amorphous form of InGaZnO4, Ga atom (bonded to 4 O at 1.79 to 1.90 Å), pristine structure from quench run 3 by r2SCAN with semicore states (remark: such values missed their lab check; a learned potential made the glass) => NQCC C_Q for Ga-71 -15.7 MHz